Calculated properties

Rb3NpSe4 [P2/c, monoclinic], 237Np Mössbauer spectroscopy by r²SCAN+rVV10 → Np isomer shift relative to NpAl2 -13 mm/s
ScMgPdZn [F-43m] by DFT-r2SCAN → unscreened Drude plasma frequency ħω_p 5.89 eV, lowest plasmon frequency 12.49 eV, −ε_1/ε_2 at 633 nm 1.0, solar absorptance of an opaque sample 32 %, luminous transmittance T_lum for a 10 nm thin film 50 %, average interband contribution to Im(ε) in the 800–2500 nm range 32
Ca5(BO3)3F [Cm, monoclinic] by DFT-r2SCAN → incompressibility 96 GPa
PuVF6 [P-1, triclinic] by r²SCAN+U shifted to the HSE06 gap → calculated optical absorption onset relative to E_g 0.05 eV, direct absorption onset at α = 10 μm⁻¹ 3.37 eV, α at 589 nm (direct transitions only) 0.00 per μm, ideal solar cell efficiency for a 0.5 μm thick absorber with direct absorption only 5.8 %
C10H20Cl2N2O2Si2 [P21/c, monoclinic] by r²SCAN+rVV10 shifted to the HSE06 gap → n(0) 1.66, high-frequency dielectric constant 2.74, refractive index at a wavelength of 589 nm 1.67, static electronic birefringence 0.103, birefringence value (Δn) at λ = 589 nm 0.112, Abbe number (ν_d) 49
RuO2F [Pnna, orthorhombic] by DFT-r2SCAN → minimum Ru–O interatomic distance 1.85 angstrom, minimum Ru–F interatomic distance 2.04 angstrom
Na3Bi2InS6 [C2/m, monoclinic] by DFT-r2SCAN → occupation n_3p per S atom 4.9, DOS-weighted average of E − E_VBM over occupied S 3p states -2.05 eV
Mg3ZnIn3 [Cmmm, orthorhombic] by DFT-r2SCAN → minimum Mg–Zn interatomic distance 2.85 angstrom, minimum Zn–In interatomic distance 2.90 angstrom, minimum Mg–In interatomic distance 2.98 angstrom
Sr6As2PTe [P21/c] by r²SCAN+rVV10 → spontaneous magnetization 0.031 T, spin polarization at E_F 83 %
CaNi5As3 [Cmcm, orthorhombic] by DFT-r2SCAN → resistivity–mean free path product along the worst axis 32.3 ×10⁻¹⁶ Ω m²
LiP7 [I41/acd, tetragonal] by DFT-r2SCAN → calculated VBM–CBM gap 1.90 eV
Sc3Ir2Ga4 [C2/m, monoclinic] by DFT-r2SCAN → abs. cross section per particle volume (small sphere in water, 400–700 nm) 14 μm²/μm³, abs. cross section per particle volume (small sphere in water, 700–1350 nm) 6.0 μm²/μm³
CoP4O12 [P-1] by DFT-HSE06 → maximum absolute local magnetic moment on Co (atomic-sphere integration) 3.18 μ_B, maximum absolute local magnetic moment on O (atomic-sphere integration) 0.36 μ_B
Ba2Sr3Al5Ge [P-6m2] by DFT-r2SCAN → abs. cross section per particle volume (small sphere in water, 400–700 nm) 17 μm²/μm³, abs. cross section per particle volume (small sphere in water, 700–1350 nm) 5.2 μm²/μm³
C16H12N2S4 [P-1] by r²SCAN+rVV10 → minimum C–H interatomic distance 1.08 angstrom, minimum C–N interatomic distance 1.30 angstrom, smallest carbon–carbon separation d_min 1.39 angstrom, minimum C–S interatomic distance 1.66 angstrom
Rb2HgF8 [C2/m] by DFT-HSE06 → maximum absolute local magnetic moment on Hg (atomic-sphere integration) 0.60 μ_B, maximum absolute local magnetic moment on F (atomic-sphere integration) 0.24 μ_B
NiIr2F8 [C2/m, monoclinic] by r²SCAN+U → average volume per atom 11.7 Å3/atom
C11H11ClNO5Re [Pc, monoclinic] by r²SCAN+rVV10 → electron effective mass m_e* at 5° from c 1.7 m₀, electron m* (∥ b) 3.2 m₀, effective electron mass at 5° to the a* axis 11 m₀
Na2Fe2NpO6 [Cm, monoclinic] by r²SCAN+U shifted to the HSE06 gap → refractive index along c* at a wavelength of 589 nm 2.00, refractive index at 589 nm in a direction 8° from the b axis 2.72, refractive index for 589 nm light polarised at an angle of 8° to the a-axis 2.91
K3Cr2Cl7 [I4/mmm] by r²SCAN+U+rVV10 → intraband plasma frequency 1.69 eV, RMS Fermi velocity 4.22 ×10⁵ m/s, bulk resistivity × electron mean free path 90.2 ×10⁻¹⁶ Ω m², smallest principal plasma frequency 0.15 eV, largest principal value of ω_p 2.07 eV, best-axis ρλ 60.4 ×10⁻¹⁶ Ω m²
SrCaCu2Zn2 [P-3m1, trigonal] by DFT-r2SCAN → mean atoms-in-molecules (AIM) basin volume for Sr 20.7 Å3, mean atoms-in-molecules (AIM) basin volume for Ca 14.2 Å3, mean atoms-in-molecules (AIM) basin volume for Cu 24.5 Å3, mean atoms-in-molecules (AIM) basin volume for Zn 24.0 Å3
KHgBC3N3Cl [P21/c, monoclinic] by DFT-r2SCAN → E_hull 489 meV atom⁻¹, cohesive energy (E_coh) 4.84 eV/atom, density 3.07 g/cm³, formation energy E_f calculated with spin–orbit coupling (SOC) -0.238 eV/atom
K3Ac2PuO6 [C2/m] by r²SCAN+U → formation energy -2.82 eV/atom
GeVF5 [C2/c, monoclinic] by r²SCAN+U → occupation n_4s per Ge atom 1.7, DOS-weighted average of E − E_VBM over occupied Ge 4s states -4.63 eV, occupation n_4p per Ge atom 0.9, DOS-weighted average of E − E_VBM over occupied Ge 4p states -4.77 eV, occupation n_3d per V atom 2.9, DOS-weighted average of E − E_VBM over occupied V 3d states -2.51 eV